[RPBE//r2SCAN+rVV10] fluorinated monoclinic ZrO2(-111), with 18.0 F per nm², etch step HCl(g) → Cl (on 1 Zr) + H (on 1 O), with the surface's Zr-F, Zr-F and Zr-F formed, and F-Zr, Zr-F and Zr-F parted (HCl splitting its H-Cl bond, starting over Zr and O), in-plane cell area of 1.33 nm² (remark: not checked against measurements; a higher saddle may lie on the way; the saddle covers only a later part of the step; the surface is metastable, as it has a lower form): intrinsic activation barrier (referenced to the adsorbed reactants) = 1.39 eV, saddle-point energy relative to the separated-reactant asymptote = 1.68 eV, overall Ea (max. rise from any state to a later state) = 1.72 eV
[HSE06 band edges on the r2SCAN+rVV10 line-up] capacitor at V = 0 (film: wurtzite Zn0.67Mg0.33O (0001), both electrodes: NiAl (001) with Ni termination), thickness 8 cation layers, zigzag-chain ordering of the minority cation, NiAl in the CsCl structure strained to the film's in-plane lattice, single domain, abrupt interfaces (remark: this method missed its lab check; a band edge is near the Fermi level in r2SCAN+rVV10, so carriers may spill into the film): electron barrier height for polarization directed away from the interface = 0.38 eV, n-type SBH (polarization into the interface) = 0.83 eV, hole barrier height for polarization directed away from the interface = 3.06 eV, hole injection barrier at the electrode to which the polarization points = 2.62 eV